DFT results

Q: What does PET-OMAD-S+D3(BJ) (machine-learned potential) give for MgZnW2O8 in P2?
A: The G_Hill is 62.03 GPa, the Hill Young's modulus EH is 164.2 GPa, the Voigt-Reuss-Hill Poisson ratio ν_VRH is 0.324, the longitudinal wave velocity of the polycrystalline aggregate is 5.620 km/s, the transverse elastic wave velocity in the polycrystal is 2.871 km/s and the Debye characteristic temperature from elastic data is 433.7 K.